Calculated properties

Q: What does rev-vdW-DF2 give for cyclo[C(CHCH)CCHCHCH]* + O* → cyclo[C(CHC)CCHCHCH]* + OH* on Rh(211) (remark: this method missed its lab check)?
A: The ETS − EIS, with the reactants adsorbed separately as the initial state is 0.93 eV.